Simulation summary

compound, case, theory, remark, shortest N–V_O distance [Å], N–N nearest-neighbour separation [Å], shortest distance from O vacancy to N [Å], average change in the vectors between bonded atoms far from any dopant [Å]
Pca2_1 HfO2 (111) slab in vacuum (6 cation layers), "polar axis c, with 1 × (OH⁻ added on the positive face and H⁺ added on the negative face), doped with 2 N for O and 1 O vacancy per 45 Å² cell, dopants in the outermost cation layer at the polarization's positive face", r2SCAN+rVV10, not checked against measurements; includes a lasting rearrangement of the host, 2.57, 3.43, 2.91, 0.00